Computed values

PF2 adsorbed on Ru(0001) was studied in rev-vdW-DF2, where its net charge of the adsorbed species by Bader analysis equals -0.16 e, its ΔWF on adsorption, 1.02 nm² per adsorbate equals 0.26 eV and its highest adsorbate normal-mode frequency (harmonic approximation) equals 782 cm-1.
Within r²SCAN+rVV10, thiophene adsorbed on hydroxylated monoclinic HfO2(-111), with 2.3 terminal OH and 2.3 bridging OH per nm² (coverage 0.76 per nm², intact) is found to have a net charge of the adsorbed species by Bader partitioning of 0.06 e and a vacuum-level change caused by the adsorbate of -0.25 eV.
adsorbed SiCl4 on clean anatase-TiO2(001) (non-dissociative adsorption, θ = 0.78 nm⁻²) was studied in r²SCAN+rVV10 (remark: the real surface's reconstruction is left out; at best metastable, as a reacted form is lower in r2SCAN+rVV10), where its net charge of the adsorbed species by Bader partitioning equals 0.14 e and its vacuum-level change caused by the adsorbate equals 0.73 eV.
CH2CH adsorbed on Cu(111) was studied in rev-vdW-DF2, where its net charge of the adsorbed species by Bader analysis equals -0.39 e, its ΔWF on adsorption, 0.9 nm² per adsorbate equals -0.41 eV and its highest adsorbate normal-mode frequency (harmonic approximation) equals 3056 cm-1.